HLE17 predicts that cobalt monoboride (space group Pnma) ((001) in-plane biaxial strain of -1.6%) has a density of states within about 0.2 eV of the Fermi level of 0.172 states/eV per atom.
LDA gives magnesium boron nitride (space group P4/mmm) (ε_[001] = +2.4%, uniaxial) an energy relative to the unstrained cell of 4.692 meV/atom and a uniaxial stress, positive in tension of 6.082 GPa.
HSE06 gives CaLa₂Zn (space group P4/mmm) a bulk modulus of 28 GPa.
HSE06 predicts that Au₃Cu₃Hf₃TiZr₂ (space group Cmm2) has a density of states within about 0.4 eV of the Fermi level of 0.427 states/eV per atom and an energy of mixing from HfTiAuCu and HfZrAuCu in the P4mm structure of 8.860 meV/atom.
r²SCAN gives MgPt₆Zn (space group Fm3̄m) a density of 17.48 g/cm³, a mean distance to the nearest neighbour of 2.766 Å, a lattice constant a of 7.823 Å and a mean distance from the Zn site to its 12 nearest neighbours of 2.766 Å.
r²SCAN gives Ag₂Br₄Fe (space group Cmmm) a net moment of 0.57 μB/atom.
r²SCAN predicts that AuBaCuF₆ (space group C2) (remark: doubtful) has a lattice constant a of 7.719 Å, a lattice constant b of 5.702 Å and a β of the conventional cell of 119.8 °.
PBEsol gives TeZr₂ (space group P3̄m1) a density of states within about 0.2 eV of the Fermi level of 0.470 states/eV per atom and a mean Fermi velocity of 2.131 10⁵ m/s.
HSE06 gives CsPbSb (space group R3m) a calculated smallest direct gap of 0.675 eV.
rVV10 gives STeV (space group P3m1) a net moment of 0.38 μB/atom.
r²SCAN predicts that BaLi₄Sb₂ (space group R3̄m) has an energy of formation of -0.93 eV/atom.
PET-OMat-S (machine-learned potential) gives AgAuRuV (space group Pmmm) a lowest optical phonon at the zone centre (negative if imaginary) of -74.62 cm⁻¹.
PBEsol gives Ga₂N₅Sc₃ (space group C2/m) an energy of formation of -1.26 eV/atom.
r²SCAN gives BiLi₂Na (space group R3m) a mean electron mass of 0.10 m_e.
MN15 gives Ag₂Al₂Se₃Te (space group C2) a calculated smallest direct gap of 3.466 eV.
LDA predicts that cubic FeGaMn₂ ((001) in-plane biaxial strain of -3%) (remark: doubtful) has a density of states within about 0.2 eV of the Fermi level of 1.009 states/eV per atom, a mean Fermi velocity of 1.353 10⁵ m/s, a spin polarisation near the Fermi level of 76.56 % and a largest spin moment on one atom of 2.562 μB.
SG4 gives Hf2NbInC (space group P4/mmm) a volume of 17.2 Å³/atom.
HSE06 predicts that magnesium peroxide (space group Cmcm) has a volume of 10.2 Å³/atom.
PBEsol gives H₄Li₂Mg (space group I4/mmm) an energy of formation of -0.21 eV/atom.
PBEsol predicts that calcite-type gallium borate (remark: without LO-TO splitting) has a top optical phonon of 1232 cm-1.
HSE06 predicts that Pd₃Se₂ (space group R32) has a volume of 18.8 Å³/atom.
optB88-vdW gives Ca3AuN (space group Pm-3m) (+2.4% uniaxial strain along [001], other dimensions held) a lowest optical phonon at the zone centre (negative if imaginary) of 61.90 cm⁻¹.
LDA gives Ca₃Se₄Sn (space group Cmmm) (remark: doubtful: it includes the strain energy of another functional's geometry) an energy of formation of -1.64 eV/atom.
r²SCAN predicts that Ba2Zn4Bi3P (space group C222) (+1.5% biaxial strain in the (001) plane) (remark: without LO-TO splitting) has a top optical phonon of 188 cm-1.